- reaction AlH3I* + Cu* → AlH2I* + CuH* on Cu(111): RPBE//rev-vdW-DF2 (remark: a bond is so stretched that an adsorbate may be little more than its pieces) activation barrier from the separately adsorbed reactants 0.22 eV
- otherwise clean Si(001)-2×1, with its top layer of Ge, reaction AsH* → As* + H* (decomposition of an adsorbed fragment; the group's H moves to a surface Ge atom that is two bonds from its site) bridging the two atoms of one dimer (Ge and Ge), 2.36 nm² cell: HSE06-D3(BJ)//r2SCAN+rVV10 (remark: its k-points omit Γ, so the gap may be too wide) theoretical gap of the thin slab with its surface states (before the step) 0.99 eV, highest occupied level of the slab (before the step, relative to vacuum) -5.18 eV, lowest unoccupied level of the slab (before the step, relative to vacuum) -4.19 eV, theoretical gap of the thin slab with its surface states (at the transition state) 0.71 eV, theoretical gap of the thin slab with its surface states (with the products adsorbed) 1.00 eV
- surface reaction CNH_ads → CN_ads + H_ads on single-crystal W(110): optB88-vdW//rev-vdW-DF2 (remark: the same calculation in rev-vdW-DF2 missed its lab check) activation barrier from the adsorbed reactant 0.99 eV
- polar Pca2_1 Hf0.5Zr0.5O2(001) slab between the (110) faces of two molybdenum electrodes shorted together, 8 cation planes thick, ordered alloy, bcc Mo strained to fit the film, abrupt single-domain model, polarization counted from cubic fluorite, with 1/2 F added for each outermost cation at its top interface, polarized away from the top interface, at the interface that the polarization points away from: r2SCAN+rVV10 (remark: not checked against measurements) distance from the film's outermost cations to the electrode's first plane 3.11 Å, buckling of the electrode's first plane 0.39 Å, Bader charge of the nearer half of the electrode 4.96 e/nm², mean Bader charge of the film's outermost F -0.80 e, mean Bader charge of the film's outermost O -1.23 e, greatest height of the film's F beyond its outermost cations 1.19 Å
- HF on an initially clean, non-crystalline Al2O3 surface, coverage 0.90 per nm², intact: r2SCAN+rVV10 (remark: not checked against measurements; one small patch, and a learned potential made the glass; at best metastable, as a reacted form is lower in r2SCAN+rVV10) adsorption energy (negative if bound) -1.00 eV
- alpha-quartz silicon dioxide, Os on the Si site, charge +1, spin 1/2, about C2 symmetry, nucleus: Os with 4 O at 1.80 to 1.83 Å, part of the defect and with the most spin: r2SCAN on HSE06 geometries net spin on the atom (in its Voronoi cell) 0.612 electrons
- the second intermediate in the aqueous cleavage of the Si-O bond of Si(OSiH3)2(OCH3)-OSiH3 (a cluster model of SiO2) by water, 3 further explicit waters, in pure water, associative path; at this point: adduct: ωB97M-V/SMD//B3LYP-D4 Si-O Wiberg bond order (bond to the leaving group) 0.56, intrinsic atomic orbital charge on the central Si 1.84 e, intrinsic atomic orbital charge on the leaving O -1.03 e
- hafnia, O primary knock-on atom (PKA), monoclinic baddeleyite structure, axes a < b < c, β = 99°, bonded to 4 Hf, 192-atom cell at 0 K, kicked along [1 0.07 0.37], 61° from pointing at a bonded neighbour, on a line that passes 0.9 Å from the O atom 2.8 Å ahead: r2SCAN molecular dynamics (remark: this method missed its lab check in oxides; from the kinematics of one head-on collision with a free atom) minimum Xe ion energy to give the threshold recoil (for any lasting damage) 67.1 eV, minimum electron energy to give the threshold recoil (for any lasting damage) 163 keV
- polar orthorhombic (Pca21) HfO2 with Sr on 3.12% of the cation sites and compensating vacancies on 1.56% of the O sites, stress-free, one quasi-random Hf31SrO63 cell, lowest unconstrained path found for polarization reversal in 32 formula units: PBEsol (remark: not checked against measurements) switching barrier 55.0 meV per formula unit
- rutile GeO2 [P42/mnm], F on O's site next to N on O's site, charge 0, atom: N with 3 Ge at 1.81 to 1.85 Å, part of the defect: r2SCAN ΔSCF (remark: such values missed their lab check) core-level N 1s binding-energy shift (relative to N on O's site at charge -1) 0.78 eV, initial-state part of the N 1s shift (relative to N on O's site at charge -1) 0.77 eV, final-state (screening) part of the N 1s shift (relative to N on O's site at charge -1) 0.01 eV
- gas-phase reaction Si(nPr)Cl3 + NH3 → Si(nPr)Cl2(NH2) + HCl: transition-state theory on ωB97M-V//PBE0-D3(BJ) (remark: not checked against measurements; the barrier from the reactants' complex may be much higher) log10 of the rate per molecule in s⁻¹ under 100 Pa of the co-reactant (200 °C) -4.0, log10 of the rate per molecule in s⁻¹ under 100 Pa of the co-reactant (300 °C) -2.9, log10 of the rate per molecule in s⁻¹ under 100 Pa of the co-reactant (400 °C) -2.2
- the gas-phase ion-pair formation e⁻ + InMe3(NHMe2) → InMe3⁻ + HNMe2⁺ + e⁻: r2SCAN-D4//ωB97X-D3(BJ) (remark: not checked against measurements) thermochemical threshold energy at 0 K 8.40 eV
- BOC(CH3)(CHC(CH3)(O)) adsorbed on Ni(111): rev-vdW-DF2 (remark: some starts fell apart, so it may be short-lived) net Bader charge on the adsorbate -0.43 e, work function change on adsorption (one adsorbate per 0.85 nm²) -0.94 eV, highest harmonic wavenumber of the adsorbate 3025 cm-1
- amorphous In-Ga-Zn oxide (In:Ga:Zn = 3:1:1), O atom (bonded to 2 In and 1 Ga; 3.01 Å from the defect) at interstitial H (charge -1; as a hydroxyl; nearest metals In at 2.4 Å, In at 2.5 Å, In at 2.9 Å, Ga at 2.9 Å and Ga at 3.3 Å): r2SCAN (remark: such values missed their lab check; a learned potential made the glass; metals trap two of the electrons, and in HSE06 such forms are almost never as stable as charge +1) quadrupole coupling C_Q of ¹⁷O 5.30 MHz, field-gradient asymmetry η 0.64
- single Pb atom on freestanding 1H-WS2 monolayer with an S divacancy formed by removing the top and bottom S atoms of one column, at the transition state for passing through: r2SCAN+rVV10 distance from the sheet's mid-plane 0.00 Å, Bader charge of Pb -0.07 e, Hirshfeld moment of Pb 0.00 μB, net spin moment 0 μB, shortest Pb-W distance 2.54 Å, deformation energy of the sheet 6.38 eV
- gas-phase reaction Hf(CH3)2Cp2 + HOSiH2OSiH2OH → Hf(OSiH2OSiH2OH)(CH3)Cp2 + CH4, second reactant: a molecular model of a pair of neighbouring silanols; surface modeled: silica: transition-state theory with Eckart tunneling on PBE0-D3(BJ)//ωB97X-D3(BJ) (remark: not checked against measurements; a proton relay through the neighboring OH wasn't searched, and can be far lower) log10 of the rate constant in cm³ molecule⁻¹ s⁻¹ (100 °C, high-pressure limit) -17.6, log10 of the rate constant in cm³ molecule⁻¹ s⁻¹ (200 °C, high-pressure limit) -17.7, log10 of the rate constant in cm³ molecule⁻¹ s⁻¹ (300 °C, high-pressure limit) -17.7, log10 of the rate constant in cm³ molecule⁻¹ s⁻¹ (400 °C, high-pressure limit) -17.7